Computed values

1. amorphous SiO2 with 4.1 OH per nm², reaction O-H* + EtI → O-C2H5* + HI (EtI = iodoethane), 1.45 nm² cell, gas at 10 Pa: transition-state theory on rev-vdW-DF2//r²SCAN+rVV10 (remark: this method missed its lab check on sticking probabilities; one patch of a glass that a learned potential made; the slab has a lower form) log10 of the net rate per site in s⁻¹ at 150 °C, ignoring competing reactions -14.3, log10 of the net rate per site in s⁻¹ at 250 °C, ignoring competing reactions -11.5, log10 of the net rate per site in s⁻¹ at 350 °C, ignoring competing reactions -9.5, log10 of the net rate per site in s⁻¹ at 450 °C, ignoring competing reactions -8.1
2. clean W(110) surface, reaction HfCp2Me2 → Hf(C5H5)2Me* + Me* (HfCp2Me2 = bis(cyclopentadienyl)dimethylhafnium) at a full inhibitor layer of butylphosphonic acid (bound by BuPO3H2 → PC4H10O3* + ½ H2; 5.4 per nm²), 1.48 nm² cell, gas at 10 Pa: transition-state theory on optB88-vdW//r²SCAN+rVV10 (remark: not checked against measurements; a surface atom is drawn up, over an unknown barrier; from a constrained structure, not a true saddle; its electronic state is in doubt; the final products' energy is unknown; the inhibitors move aside, over an unknown barrier; with estimated vibrations) log10 of the net rate per site in s⁻¹ at 150 °C, ignoring competing reactions -132.6, log10 of the net rate per site in s⁻¹ at 250 °C, ignoring competing reactions -108.0, log10 of the net rate per site in s⁻¹ at 350 °C, ignoring competing reactions -91.3
3. amorphous HfO2 with 6.7 OH per 100 Å² of surface, reaction C3H9OSi* + H2O → C3H10OSi + OH* at a full inhibitor layer of (diethylamino)trimethylsilane (bound by SiMe3(NEt2) + H* → SiC3H9* + C4H11N; 2.5 per nm²), 1.19 nm² cell, gas at 10 Pa: transition-state theory on HSE06-D3(BJ)//r²SCAN+rVV10 (remark: r2SCAN+rVV10 missed its lab check on layers' densities and losses; one patch of a glass that a learned potential made; the loss may only thin the layer) log10 of the net rate per site in s⁻¹ at 150 °C, ignoring competing reactions -0.9, log10 of the net rate per site in s⁻¹ at 250 °C, ignoring competing reactions -0.6, log10 of the net rate per site in s⁻¹ at 350 °C, ignoring competing reactions -0.4, log10 of the net rate per site in s⁻¹ at 450 °C, ignoring competing reactions -0.2
4. clean Ru(0001) surface, reaction [C6H17NSi2]H* + Hf(NMe2)4 → [C6H17NSi2]Hf(NMe2)3* + HNMe2 (Hf(NMe2)4 = tetrakis(dimethylamido)hafnium) at a full inhibitor layer of hexamethyldisilazane (bound by SiMe3(NHSiMe3) → Si2C6H18N* + ½ H2; 1.9 per nm²), 1.57 nm² cell, gas at 10 Pa: transition-state theory on rev-vdW-DF2//r²SCAN+rVV10 (remark: not checked against measurements; other bonds change too; with estimated vibrations) log10 of the net rate per site in s⁻¹ at 150 °C, ignoring competing reactions -5.2, log10 of the net rate per site in s⁻¹ at 250 °C, ignoring competing reactions -5.5, log10 of the net rate per site in s⁻¹ at 350 °C, ignoring competing reactions -5.7
5. clean Cu(111) surface, reaction [C5HF6O2]* + HfCp(NMe2)3 → NMe2* + [C5HF6O2]Hf(C5H5)(NMe2)2* (HfCp(NMe2)3 = (cyclopentadienyl)tris(dimethylamido)hafnium) at a full inhibitor layer of hexafluoroacetylacetone (enol) (bound by Hhfac → C5HO2F6* + ½ H2; 2.7 per nm²), 1.48 nm² cell, gas at 10 Pa: transition-state theory on rev-vdW-DF2//r²SCAN+rVV10 (remark: not checked against measurements; from a constrained structure, not a true saddle; the final products' energy is unknown; with estimated vibrations) log10 of the net rate per site in s⁻¹ at 150 °C, ignoring competing reactions -23.3, log10 of the net rate per site in s⁻¹ at 250 °C, ignoring competing reactions -19.3, log10 of the net rate per site in s⁻¹ at 350 °C, ignoring competing reactions -16.6
6. amorphous Si3N4 with 4.3 NH2 and 4.3 NH per nm², reaction [C4H7O2]* + Hf(NMe2)4 → NMe2* + [C4H7O2]Hf(NMe2)3 (Hf(NMe2)4 = tetrakis(dimethylamido)hafnium) at a full inhibitor layer of butanoic acid (bound by nPrCOOH + NH2* → C4H7O2* + NH3; 4.3 per nm²), 1.16 nm² cell, gas at 10 Pa: transition-state theory on r²SCAN+rVV10 (remark: not checked against measurements; from a constrained structure, not a true saddle; its edge-sharing tetrahedra may be unusually reactive; one patch of a glass that a learned potential made; the final products' energy is unknown; the slab has a lower form; with estimated vibrations) log10 of the net rate per site in s⁻¹ at 150 °C, ignoring competing reactions -54.7, log10 of the net rate per site in s⁻¹ at 250 °C, ignoring competing reactions -45.5, log10 of the net rate per site in s⁻¹ at 350 °C, ignoring competing reactions -39.3
7. amorphous Al2O3 with 7.2 OH per 100 Å² of surface, reaction C2H5S* + H2 → EtSH + H* at a full inhibitor layer of ethanethiol (bound by EtSH + OH* → C2H5S* + H2O; 4.5 per nm²), 1.11 nm² cell, gas at 10 Pa: transition-state theory on ωB97M-V//r²SCAN+rVV10 (remark: r2SCAN+rVV10 missed its lab check on layers' densities and losses; an approximate top, which may be no true saddle; one patch of a glass that a learned potential made; the slab has a lower form) log10 of the net rate per site in s⁻¹ at 150 °C, ignoring competing reactions -17.5, log10 of the net rate per site in s⁻¹ at 250 °C, ignoring competing reactions -13.7, log10 of the net rate per site in s⁻¹ at 350 °C, ignoring competing reactions -11.2, log10 of the net rate per site in s⁻¹ at 450 °C, ignoring competing reactions -9.3